DFT results

[LDA] ferroelectric LiNbO₃ in R3c: elastic constant C33 = 255 GPa, elastic constant C44 = 73.0 GPa, elastic constant C66 = 75.5 GPa [experimental value: C33 = 244 GPa, C44 = 60.1 GPa (trigonal, single crystal, 293 K, ultrasonic), C66 = 75 GPa (single crystal, constant electric field)]